Computed values

Within DFT-r2SCAN, the BeZn2S3(010) surface (Imm2) (slab thickness = 21.9 Å) is found to have a conduction band minimum below the vacuum level of 2.84 eV.
A two-dimensional (2D) nanosheet of gamma-palladium(II) chloride (P21/c) (N = 2 layers) was studied in mTASK, where its conduction band minimum below the vacuum level equals 5.42 eV.
The (101) surface of Cu2ZnBr4 (I-42m) (5.0 Å film) was studied in DFT-PBEsol, where its conduction band minimum below the vacuum level equals 3.39 eV.
A slab cut parallel to the (010) plane of SrNiF4 (~7 Å thick, indexed on the ordered crystal's axes) was studied in vdW-DF-cx (remark: not the ground state), where its conduction band minimum below the vacuum level equals 4.77 eV.